DFT results

a-HfO2 (6.7 OH/nm²), reaction Hf(NMe2)4 → HfC8H24N4(H)* (in which the surface's O-H bond parts, with what it took from the surface in brackets; Hf(NMe2)4 = tetrakis(dimethylamido)hafnium) at a full inhibitor layer of trichloro(propyl)silane (bound by Si(nPr)Cl3 + H* → SiC3H7Cl2* + HCl; 2.5 per nm²), 1.19 nm² cell, gas at 10 Pa by transition-state theory on HSE06-D3(BJ)//r2SCAN+rVV10 (remark: not checked against measurements; one patch of a glass that a learned potential made; with estimated vibrations) -> Arrhenius activation energy referenced to the adsorbed state at 250 °C 0.54 eV, log10 of the forward rate constant from the adsorbed state (s⁻¹) at 250 °C 4.3, log10(forward TOF / s⁻¹) at 250 °C, without the back reaction -3.9
Mo(110): cyclo[CH(O)CHCHCHCHCH]* → cyclo[CCHCHCH(O)CHCH]* + H* by harmonic transition-state theory on r2SCAN+rVV10//rev-vdW-DF2 (remark: the same calculation in rev-vdW-DF2 missed its lab check on barriers) -> base-10 logarithm of the forward reaction rate constant in s⁻¹ at 200 °C 3.3, base-10 logarithm of the forward reaction rate constant in s⁻¹ at 300 °C 5.1, base-10 logarithm of the forward reaction rate constant in s⁻¹ at 400 °C 6.3, lg(k_rev/s⁻¹) at 300 °C, site-normalised, unit coverages 4.1
gaseous [V(CF3)4]2 by r2SCAN-D4//PBE0-D3(BJ) (remark: a ground state's spin is unsure) -> energy of the BS singlet above the triplet 0.1 kJ mol⁻¹
LaPdAs [No. 194], r2SCAN structure by HSE06 + Boltzmann transport with a constant mean free path (remark: the same calculation in r2SCAN missed its lab check; its Fermi surface is small, so slight doping could change this greatly; the mean Hall coefficient's sign depends on the scattering that is assumed; so anisotropic that a polycrystal's value can lie far from the mean) -> 295 K ordinary Hall coeff. (low field, B along a, − for electrons, + for holes) 9.81 ×10⁻¹⁰ m³/C, low-field ordinary Hall coefficient RH at 295 K for B ∥ c -29.3 ×10⁻¹⁰ m³/C, orientationally averaged weak-field ordinary Hall coefficient at 295 K -3.22 ×10⁻¹⁰ m³/C
amorphous SiO2 with a surface OH density of 4.1 nm⁻², band of the antisymmetric Si-O stretch of O bonded to two Si (one mode per cell) at the reacting site after the step O-H* + SiMe3Cl → O-SiMe3* + HCl, 1.5 nm² cell by r2SCAN+rVV10 (remark: such values missed their lab check in r2SCAN+rVV10; one small patch, and a learned potential made the glass; the product may have lower forms) -> vibrational frequency in the harmonic approximation 1129 cm⁻¹, harmonic vibrational frequency upon H-to-D isotopic substitution 1129 cm⁻¹
W [No. 229], in uniaxial strain normal to (111), lateral lattice held by r2SCAN -> volumetric strain at a tensile strain of 1.2% 1.2 %, volumetric strain at a tensile strain of 3% 3.0 %, volumetric strain at a tensile strain of 6% 6.0 %, volumetric strain at a tensile strain of 9% 9.0 %, volumetric strain at a tensile strain of 12% 12.0 %, volumetric strain at a tensile strain of 15% 15.0 %
amorphous indium gallium oxide (1:1 In:Ga) with one O replaced by Cl, at an O site originally bonded to Ga at 2.02 Å, In at 2.09 Å, In at 2.17 Å, In at 2.33 Å by HISS (remark: a learned potential made the glass; not checked against measurements; one site in one model) -> reaction energy for filling the oxygen vacancy with ½Cl2 (charge state 0 → +1, Fermi level at the CBM, negative if favorable) -0.74 eV, reaction energy for filling the oxygen vacancy with ½Cl2 (charge state +2 → +1, Fermi level at the CBM, negative if favorable) -2.89 eV
bare (110) face of RuAl, Mo atom (bonded to 6 F, and to Ru of the surface) of intact adsorbed MoF6, coverage 1.00 per nm² by RPBE ΔSCF on r2SCAN+rVV10 geometries (remark: not checked against measurements; partly dissociated, with a bond stretched by over 18%; at best metastable, as a reacted form is lower; less sure for a transition metal in a compound) -> ΔBE(Mo 3d5/2) vs. Mo bonded to 6 F in gas-phase MoF6, after adding the work function Φ of the adsorbate-free surface -8.27 eV
amorphous Al2O3 with 7.2 OH per nm², reaction O-H* + Ru(EtCp)(dmpd) → O-Ru(EtCp)* + Hdmpd (Ru(EtCp)(dmpd) = (2,4-dimethylpentadienyl)(ethylcyclopentadienyl)ruthenium), 1.11 nm² cell by rev-vdW-DF2//r2SCAN+rVV10 (remark: r2SCAN+rVV10 missed its lab check on barriers; crowded by its periodic images; one patch of a glass that a learned potential made; the slab has a lower form) -> activation energy from the adsorbed state 1.26 eV, apparent barrier (transition state vs. separated reactants) 0.17 eV
(In, H) co-doped rutile TiO2 (2 Ti-site In and 2 interstitial H in 8 f.u.), lowest arrangement found, stress-free, space group Ima2 by DD-PBE0 on r2SCAN+rVV10 geometries (remark: not checked against measurements) -> calculated band-gap energy 3.75 eV
ZrO2 [P42/nmc], Rh on Zr's site by G₀W₀@r2SCAN + r2SCAN relaxation energies (remark: less sure for a partly filled d or f shell; the host's gap may be too narrow; not converged with the cell's size; not checked against measurements) -> E(0/1−) - E_VBM 2.72 eV, E(1−/3−) - E_VBM 3.82 eV, E(3−/5−) - E_VBM 4.99 eV
an isolated pair of neutral Cr and Sn atoms, lowest electronic state found, relative to the separate atoms by scalar-relativistic ωB97M-V (remark: not checked against measurements) -> interaction energy at a separation of 2.2 Å -0.197 eV, interaction energy at a separation of 2.4 Å -1.015 eV
Zr3Cu2Zn [Fd-3m], r2SCAN structure by LAK + Boltzmann transport with a constant mean free path (remark: the same calculation in r2SCAN missed its lab check) -> single-band carrier concentration at 295 K from the absolute value of the mean RH 5.27 ×10²² cm⁻³, ratio of Hall mobility to mean free path (in nm) at 295 K 0.650 cm² V⁻¹ s⁻¹
clean (111) facet of Cu, reaction HfCp(OMe)3 → Hf(OMe)3* + C5H5* (HfCp(OMe)3 = (cyclopentadienyl)trimethoxohafnium), 0.88 nm² cell, gas at 10 Pa by transition-state theory on rev-vdW-DF2//r2SCAN+rVV10 (remark: this method missed its lab check on sticking probabilities; crowded by its periodic images; the product can fall back, so it assumes a further step that takes 1 s; with estimated vibrations) -> log10 of the site-normalised net rate (s⁻¹) at 150 °C, parallel reactions not considered -3.8, log10 of the site-normalised net rate (s⁻¹) at 250 °C, parallel reactions not considered -5.9, log10 of the site-normalised net rate (s⁻¹) at 350 °C, parallel reactions not considered -7.6, log10 of the site-normalised net rate (s⁻¹) at 450 °C, parallel reactions not considered -8.8
amorphous InGaZnO4 (cooled at 270 K/ps), Ga atom (bonded to 5 O; to 4 O without the defect; 2.63 Å from the defect) at interstitial H (charge +1; as a hydroxyl; nearest metals Ga at 2.6 Å, Zn at 2.7 Å, In at 2.7 Å, In at 3.0 Å and In at 3.0 Å) by LAK on r2SCAN geometries (remark: such values missed their lab check; a learned potential made the glass; includes a lasting rearrangement of the glass) -> gallium-71 quadrupolar coupling C_Q 7.5 MHz
the reaction Al(CH3)2F* → Al(CH3)2* + F* on Rh(211) by harmonic transition-state theory on rev-vdW-DF2 (remark: this method missed its lab check on barriers; the barrier may be far too high, as the path may not begin at the reactant's lowest pose) -> base-10 logarithm of the forward reaction rate constant in s⁻¹ at 200 °C -0.7, base-10 logarithm of the forward reaction rate constant in s⁻¹ at 300 °C 1.7, base-10 logarithm of the forward reaction rate constant in s⁻¹ at 400 °C 3.4, lg(k_rev/s⁻¹) at 300 °C, site-normalised, unit coverages 8.7, log10 of the reactive uptake coefficient per gas-surface collision at T = 300 °C 0.0
HF/β-Si3N4(0001) adsorption system with site densities of 6.0 per nm² for OH and 6.0 per nm² for NH, coverage 0.67 per nm², intact by r2SCAN+rVV10 (remark: the surface is metastable, as it has a lower form) -> total Bader charge summed over the adsorbate atoms, net of nuclear charge -0.04 e, vacuum level shift ΔE_vac due to adsorption 0.11 eV
product complex of the gas-phase ligand exchange NbF5 + Al(N(CH3)2)3 → Nb(N(CH3)2)F4 + Al(N(CH3)2)2F, singlet by ωB97M-V//ωB97X-D3(BJ) (remark: not checked against measurements) -> enthalpy relative to the separated reactants at 298 K -241.4 kJ mol⁻¹
Si(100)-(2×1), with one H on each dimer atom, then modified (H replaced by Br: 5.1 per nm²), recoil ejection of Br from the surface, kick along the outward normal to the Br atom, which has 1 Br-Si bond to the surface and is outermost, 1.18 nm² cell at 0 K by r2SCAN molecular dynamics (remark: not checked against measurements) -> estimated outward kinetic energy of the ejected Br atom after a recoil of 4.909 eV 0.15 eV, estimated outward kinetic energy of the ejected Br atom after a recoil of 5.32 eV 0.72 eV
first intermediate in silicon nitride etching by aqueous HF, modeled as Si-N cleavage in the SiF3-NH2 cluster, 3 further explicit waters, etchant at 1 mol/L, associative path; at this point: adduct by B3LYP-D4/C-PCM -> Si(central)–N(leaving) bond length 1.749 Å
capture of a free electron by vapor-phase GaO(OH) with dissociation to GaO⁻ + OH by CCSD(T)//ωB97X-D3(BJ) (remark: not checked against measurements) -> reaction threshold energy from thermochemistry at 0 K 1.21 eV
clean, flat (001) facet of MnP-structured IrSi with Si termination, cut with its top layer 0.89 Å above the next (Ir) layer, primitive surface cell by LAK + Boltzmann transport (remark: the same calculation in r2SCAN missed its lab check on pure metals) -> drift-momentum loss fraction 1 − p on electron scattering (specular = 0) 0.683, surface-scattering contribution to the resistivity–thickness product per surface, thick-film limit, averaged over current directions 65.55 μΩ cm nm, surface-scattering contribution to the resistivity–thickness product per surface, thick-film limit, current along [010] 0.17 μΩ cm nm, surface-scattering contribution to the resistivity–thickness product per surface, thick-film limit, current along [100] 130.92 μΩ cm nm, non-specularity 1 − p of electron scattering, unrelaxed geometry (0 if specular) 0.480, Δρ·d per surface, thick-film limit, p = 0 95.97 μΩ cm nm
LaPd2Ga [No. 62], r2SCAN structure, axes c < b < a by LAK -> average carrier speed at the Fermi level 3.77 ×10⁵ m/s
InP [No. 216], in shear on (111) along [11-2], other stresses relaxed by r2SCAN -> change in volume when sheared to 42% strain -6.3 %, change in volume when sheared to 45.5% strain -7.4 %